compound	space group	case	functional	remark	E_f [eV]
ordered Sn0.25Ge0.75Se0.5Te0.5	P1	neutral interstitial F, 32-atom cell, from the pure elements	r²SCAN	doubtful: it includes the strain energy of another functional's geometry	-2.20
GeSi13	R3m	neutral Si vacancy (site 6 of 13), 42-atom cell, Si-rich	GGA-PBE	doubtful: it includes the strain energy of another functional's geometry	3.18
alpha-quartz GeO2	P3221	neutral O-site vacancy, 27-atom cell, Ge-rich	GGA-PBEsol	-	0.62
SiC	P63/mmc	neutral C-site vacancy, 48-atom cell, Si-rich	SevenNet-0 (machine-learned potential)	-	0.22
wurtzite MgO	-	neutral O self-interstitial, 36-atom cell, Mg-rich	r²SCAN	-	7.29
CaCN2	R-3m	neutral Ca-site vacancy, 32-atom cell, from the pure elements	SevenNet-l3i5 (machine-learned potential)	-	6.43
AuCu3-type YIn3	Pm-3m	neutral Y-on-In antisite, 32-atom cell, In-rich	PET-OMAD-S (machine-learned potential)	-	2.16
ordered In0.75Ga0.25Se0.75S0.25	P3m1	neutral S-site vacancy, 32-atom cell, from the pure elements	PBE+D3(BJ)	doubtful	2.56
YSc4Al2N7	Cm	neutral Y-on-Sc antisite (site 2 of 4), 42-atom cell, from the pure elements	MACE-MPA-0 (machine-learned potential)	-	0.86
Si5C3Ge2	R3m	neutral antisite C on the Si sublattice (site 5 of 5), 30-atom cell, from the pure elements	GGA-PBE	doubtful: it includes the strain energy of another functional's geometry	3.66
SnTe	R-3m	neutral Te-on-Sn antisite, under +0.75% of biaxial strain in the (0001) plane, 32-atom cell, Te-rich	AM05	-	0.65
ordered InGa0.5Al0.5O3	P-6m2	neutral Al self-interstitial, 30-atom cell, from the pure elements	LDA	doubtful	2.25
LaIr3B2	P6/mmm	neutral La vacancy, 36-atom cell, from the pure elements	GGA-PBEsol	-	3.37
Ge4Si	C2/m	neutral Si interstitial, 30-atom cell, Si-rich	r²SCAN	doubtful: it includes the strain energy of another functional's geometry	3.70
InAl5As6	P1	neutral As-site vacancy (site 6 of 6), 24-atom cell, from the pure elements	r²SCAN	-	4.26
Sc2Ge2Te5	P-3m1	neutral Ge vacancy, 36-atom cell, from the pure elements	PET-OMat-S (machine-learned potential)	doubtful: it includes the strain energy of another functional's geometry	-0.73
ordered InP0.5Sb0.5	P3m1	neutral antisite Sb on the P sublattice, 36-atom cell, from the pure elements	GGA-PBE	-	0.08
ordered Si0.5Ge0.5	P3m1	neutral antisite Ge on the Si sublattice (next to 1 Ge and 3 Si), 24-atom cell, Ge-rich	GGA-PBE	doubtful	0.05
ordered AlP0.5Sb0.5	P-4m2	neutral antisite Al on the P sublattice, 32-atom cell, from the pure elements	SevenNet-0 (machine-learned potential)	-	2.41
ordered Ge0.3125Si0.6875	Pm	neutral Ge-site vacancy (site 2 of 5), 32-atom cell, Ge-rich	LDA	doubtful: it includes the strain energy of another functional's geometry	3.05
ordered Ga0.4Al0.6As	Cm	neutral interstitial F, 30-atom cell, from the pure elements	GGA-PBEsol	doubtful	-2.56
KCu4S3	P4/mmm	neutral K vacancy, 32-atom cell, from the pure elements	PET-MAD-S 1.6 (machine-learned potential)	-	2.64
TiRhCu2Al8	P422	neutral O interstitial, 24-atom cell, from the pure elements	GGA-PBE	doubtful: it includes the strain energy of another functional's geometry	-3.67
Au2S3I	R-3m	neutral Au-site vacancy (6-fold site), 24-atom cell, from the pure elements	GGA-PBEsol	-	-0.25
Nb2CN	Pmmn	neutral C self-interstitial, 32-atom cell, from the pure elements	PET-OMAD-S (machine-learned potential)	-	4.26
ordered Cd0.25Zn0.75Te	P3m1	neutral Cd self-interstitial, 32-atom cell, from the pure elements	GGA-PBE	doubtful: it includes the strain energy of another functional's geometry	2.09
TaW3Se4Te4	P3m1	neutral Se-site vacancy (site 3 of 4), 36-atom cell, from the pure elements	LDA	doubtful: it includes the strain energy of another functional's geometry	3.13
ordered Sn0.5Ge2Si0.5N4	C2/m	neutral N-site vacancy (next to 3 Ge and 1 Sn), 28-atom cell, from the pure elements	GGA-PBE	-	1.62
LiZnPS4	I-4	neutral Zn-on-P antisite, 35-atom cell, from the pure elements	MACE-MPA-0 (machine-learned potential)	-	2.51
ordered Be5Hf0.5Zr0.5	P6/mmm	neutral Be-site vacancy (site 3 of 3), 36-atom cell, from the pure elements	GGA-PBE	-	2.50
Cu3BiSe2O8Cl	Pmmn	neutral antisite Cu on the Se sublattice, 30-atom cell, from the pure elements	PBE+D3(BJ)	doubtful	2.72
TiMo6	P-1	neutral interstitial C, 28-atom cell, Ti-rich	GGA-PBE	doubtful: it includes the strain energy of another functional's geometry	0.86